DFT results

With r2SCAN, we obtain for CsRbMg₃SiAs₄ (P2, monoclinic) (shear strain of +1.5% between the [010] and [100] directions) an average nearest-neighbor distance of 2.753 angstrom, a shortest center-to-vertex distance in the Mg coordination polyhedron of 2.606 angstrom and a longest Mg–neighbour distance in the first coordination sphere of 3.061 angstrom. Calculations on SnSe₂ (tin diselenide) (R3̄m, rhombohedral) with rev-vdW-DF2 yield a frequency of the lowest Γ-point optical mode (negative values denote imaginary frequencies) of 96.98 cm-1. With HSE06, we obtain for Y₃InO (Pm3̄m, cubic) (lattice fixed to that of Y₃AlO) a DOS within ~0.2 eV of E_F of 0.486 states/eV per atom. With PBEsol on HSE06 bands + SOC, we obtain for Al2PAs (R3m) (remark: doubtful) a directionally averaged hole mobility at 300 K of 233.1 cm² V⁻¹ s⁻¹, a μ_h,ab (300 K) of 316.4 cm² V⁻¹ s⁻¹, a 300 K hole mobility along the crystallographic c axis of 66.55 cm² V⁻¹ s⁻¹, an in-plane averaged hole mobility μ_h (strained plane, T = 300 K) of 316.4 cm² V⁻¹ s⁻¹ and a hole mobility μ_⊥ at 300 K (perpendicular to the strain plane) of 66.55 cm² V⁻¹ s⁻¹. With r2SCAN, we obtain for Ti₂Se (P6₃/mmc, hexagonal) (-2.4% (0001) biaxial strain) an a-axis lattice constant of 3.204 angstrom, a c lattice constant of 11.44 angstrom, a calculated density of 5.706 g cm⁻³, an average nearest-neighbor distance of 2.583 angstrom, a shortest center-to-vertex distance in the Ti coordination polyhedron of 2.583 angstrom and a longest Ti–neighbour distance in the first coordination sphere of 2.809 angstrom. With r2SCAN, we obtain for HfAgZnIn (P4mm, tetragonal) a calculated density of 10.46 g cm⁻³, an average nearest-neighbor distance of 2.823 angstrom, an a-axis lattice constant of 3.097 angstrom, a c lattice constant of 7.720 angstrom and an average distance from the Hf site to its 13 nearest neighbors of 3.059 angstrom. With PBEsol, we obtain for TiWIrAl3 (Amm2) a longitudinal wave velocity of the polycrystalline aggregate of 5.449 km/s, a transverse sound velocity v_t of the polycrystalline aggregate of 2.849 km/s and a θ_D^el of 387.4 K. Calculations on NbSi3C4 (P3m1) with HSE06 yield a DOS within ~0.2 eV of E_F of 0.265 states/eV per atom. With PBEsol, we obtain for RbTaSCl₄ (C2, monoclinic) a low-frequency dielectric constant of 8.0. With HSE06, we obtain for CsRbTl₂Hg₂S₄ (P2, monoclinic) a volume of 38.7 Å³ per atom. Calculations on YRuPO (P4/nmm) with r2SCAN yield an electron-phonon resistivity at 300 K of 47.8 μΩ·cm. With r²SCAN+D3(BJ)-ATM, we obtain for anti-CdI2-type dititanium oxide a DOS within ~0.2 eV of E_F of 0.320 states/eV per atom and a Fermi-surface average of v_F of 4.265 10⁵ m/s.